{"formula": "bare Cu(111)", "case": "reaction HfCp(NMe2)3 → C11H22HfN3* + H* (by C-H scission; HfCp(NMe2)3 = (cyclopentadienyl)tris(dimethylamido)hafnium) at a full inhibitor layer of 1-octanethiol (bound by OctSH → C8H17S* + ½ H2; 6.1 per nm²), 1.48 nm² cell", "xc": "optB88-vdW//r²SCAN+rVV10", "remark": "not checked against measurements; a structure isn't fully relaxed; a surface atom is drawn up, over an unknown barrier; from a constrained structure, not a true saddle; its electronic state is in doubt", "transition-state energy (relative to the separated reactants) [eV]": 3.75, "activation barrier (from the adsorbed state) [eV]": 4.47, "shift of the transition-state energy by the inhibitor (inhibited less uninhibited surface, each at its best site) [eV]": 4.29}
{"formula": "clean Ru(0001)", "case": "reaction Ru(C6H6)(chd) → Ru(chd)* + C6H6* (Ru(C6H6)(chd) = (benzene)(1,3-cyclohexadiene)ruthenium) at a full inhibitor layer of (dimethylamino)trimethylsilane (bound by SiMe3(NMe2) → SiC5H14N* + ½ H2; 1.9 per nm²), 1.57 nm² surface unit cell", "xc": "r²SCAN+rVV10", "remark": "not checked against measurements; from a constrained structure, not a true saddle; the inhibitors move aside, over an unknown barrier; the top may be a constrained point on the way into the layer", "transition-state energy (relative to the separated reactants) [eV]": 0.03, "shift of the transition-state energy by the inhibitor (inhibited less uninhibited surface, each at its best site) [eV]": 3.13}
{"formula": "a-Si3N4 surface bearing 4.3 NH2 groups and 4.3 NH groups per nm²", "case": "reaction [C4H10O3Si]H* + HfCp(NMe2)3 → [C4H10O3Si]Hf(C5H5)(NMe2)2* + HNMe2 (HfCp(NMe2)3 = (cyclopentadienyl)tris(dimethylamido)hafnium) at a full inhibitor layer of butyltrihydroxysilane (bound by Si(nBu)(OH)3 + NH2* → SiC4H11O3* + NH3; 3.4 per nm²), less one molecule per cell,, 1.16 nm² surface unit cell", "xc": "HSE06-D3(BJ)//r²SCAN+rVV10", "remark": "not checked against measurements; its edge-sharing tetrahedra may be unusually reactive; one patch of a glass that a learned potential made; the reference layer relaxed to a lower form; the slab has a lower form", "transition-state energy (relative to the separated reactants) [eV]": -1.05, "activation barrier (from the adsorbed state) [eV]": 0.11, "reaction energy (from the separated reactants to the adsorbed products) [eV]": -1.73, "reaction energy (from the separated reactants to the separated products) [eV]": -1.47}
{"formula": "bare W(110)", "case": "reaction [C3H7O]* + Hf(NMe2)4 → NMe2* + [C3H7O]Hf(NMe2)3 (Hf(NMe2)4 = tetrakis(dimethylamido)hafnium) at a full inhibitor layer of isopropanol (bound by iPrOH → C3H7O* + ½ H2; 4.0 per nm²), 1.48 nm² cell", "xc": "optB88-vdW//r²SCAN+rVV10", "remark": "not checked against measurements; a structure isn't fully relaxed; includes a rearrangement of the surface; the top may be a constrained point on the way into the layer", "transition-state energy (relative to the separated reactants) [eV]": 1.64}
{"formula": "m-ZrO2(-111) hydroxylated with 4.5 bridging OH nm⁻²", "case": "reaction [C2H3O2]* + Ru(tmm)(CO)3 → [C2H3O2]Ru(tmm)(CO)2* + CO (Ru(tmm)(CO)3 = tricarbonyl(trimethylenemethane)ruthenium) at a full inhibitor layer of acetic acid (bound by AcOH + OH* → C2H3O2* + H2O; 4.5 per nm²), 1.33 nm² surface unit cell", "xc": "HSE06-D3(BJ)//r²SCAN+rVV10", "remark": "not checked against measurements", "transition-state energy (relative to the separated reactants) [eV]": 1.37, "activation barrier (from the adsorbed state) [eV]": 2.14, "reaction energy (from the separated reactants to the adsorbed products) [eV]": 1.01, "reaction energy (from the separated reactants to the separated products) [eV]": 1.41}
{"formula": "amorphous HfO2 surface with an OH density of 6.7 nm⁻²", "case": "reaction [C4H9N]H* + Hf(NMe2)4 → [C4H9N]Hf(NMe2)3* + HNMe2 (Hf(NMe2)4 = tetrakis(dimethylamido)hafnium) at a full inhibitor layer of butylamine (bound by BuNH2 + OH* → C4H10N* + H2O; 4.2 per nm²), 1.19 nm² surface unit cell", "xc": "ωB97M-V//r²SCAN+rVV10", "remark": "not checked against measurements; one patch of a glass that a learned potential made", "transition-state energy (relative to the separated reactants) [eV]": 1.38, "activation barrier (from the adsorbed state) [eV]": 2.22, "reaction energy (from the separated reactants to the adsorbed products) [eV]": 0.20, "reaction energy (from the separated reactants to the separated products) [eV]": 0.12}
{"formula": "amorphous Al2O3 surface with an OH density of 7.2 nm⁻²", "case": "reaction O-[C3H9Si]* + MoCl5 → O-MoCl4* + [C3H9Si]Cl at a full inhibitor layer of (dimethylamino)trimethylsilane (bound by SiMe3(NMe2) + H* → SiC3H9* + C2H7N; 2.7 per nm²), less one molecule per cell,, 1.11 nm² surface unit cell", "xc": "rev-vdW-DF2//r²SCAN+rVV10", "remark": "not checked against measurements; one patch of a glass that a learned potential made; the slab has a lower form", "transition-state energy (relative to the separated reactants) [eV]": 0.28, "activation barrier (from the adsorbed state) [eV]": 1.49, "reaction energy (from the separated reactants to the adsorbed products) [eV]": -1.56, "reaction energy (from the separated reactants to the separated products) [eV]": -1.15}
{"formula": "amorphous SiO2 surface with an OH density of 4.1 nm⁻²", "case": "reaction O-H* + MoO2Cl2 → O-MoO2Cl* + HCl at a full inhibitor layer of butanoic acid (bound by nPrCOOH + OH* → C4H7O2* + H2O; 3.4 per nm²), 1.45 nm² surface unit cell", "xc": "r²SCAN+rVV10", "remark": "not checked against measurements; an unconfirmed saddle; one patch of a glass that a learned potential made; the slab has a lower form", "transition-state energy (relative to the separated reactants) [eV]": 0.80, "activation barrier (from the adsorbed state) [eV]": 1.59}
{"formula": "bare TiN(100)", "case": "reaction Ru(EtCp)2 → C14H17Ru* + H* (by C-H scission, on the surface's metal atoms; Ru(EtCp)2 = bis(ethylcyclopentadienyl)ruthenium) at a full inhibitor layer of dichlorodimethylsilane (bound by SiMe2Cl2 → SiC2H6Cl* + Cl*; 1.7 per nm²), less one molecule per cell,, 1.78 nm² cell", "xc": "optB88-vdW//r²SCAN+rVV10", "remark": "not checked against measurements; from a constrained structure, not a true saddle; its electronic state is in doubt; other bonds change too", "transition-state energy (relative to the separated reactants) [eV]": -0.30, "activation barrier (from the adsorbed state) [eV]": 1.21, "shift of the transition-state energy by the inhibitor (inhibited less uninhibited surface, each at its best site) [eV]": -0.51}
{"formula": "clean Mo(110)", "case": "reaction Mo(NMe2)4 → Mo(NMe2)3* + NMe2* (Mo(NMe2)4 = tetrakis(dimethylamido)molybdenum) at a full inhibitor layer of acetic acid (bound by AcOH → C2H3O* + O* + ½ H2; 3.9 per nm²), 1.54 nm² surface unit cell", "xc": "optB88-vdW//r²SCAN+rVV10", "remark": "not checked against measurements; the inhibitors move aside, over an unknown barrier; the top may be a constrained point on the way into the layer", "transition-state energy (relative to the separated reactants) [eV]": 0.34, "shift of the transition-state energy by the inhibitor (inhibited less uninhibited surface, each at its best site) [eV]": 4.17}
{"formula": "amorphous Al2SiO5", "case": "reaction Si-O + NH3 → Si-NH2 + H-O of one molecule with one Si-O bond, at one 1.57 Å bond picked for a low transition state, with the attacked Si bonded to 4 O, and the leaving O to 1 Si and 1 Al at an angle of 147° to the bond", "xc": "r²SCAN+rVV10", "remark": "barely checked against measurements; a learned potential made the glass; other bonds change too; probably about 0.2 eV too low, to judge by coupled cluster on molecules; the search is unsure in glasses with a metal; the attacked bond doesn't fully break", "transition-state energy (relative to the free gas and the empty glass) [eV]": 0.63}
{"formula": "amorphous Zr2Al2O7", "case": "reaction Al-O + NH3 → Al-NH2 + H-O of one molecule with one Al-O bond, at one 1.83 Å bond picked for a low transition state, with the attacked Al bonded to 5 O, and the leaving O to 2 Al and 1 Zr at angles of 111° and 127° to the bond", "xc": "r²SCAN+rVV10", "remark": "barely checked against measurements; a learned potential made the glass; other bonds change too; probably about 0.2 eV too low, to judge by coupled cluster on molecules; the search is unsure in glasses with a metal; the attacked bond doesn't fully break", "transition-state energy (relative to the free gas and the empty glass) [eV]": 0.98, "activation barrier (from the molecule's lowest state beside the bond) [eV]": 1.31}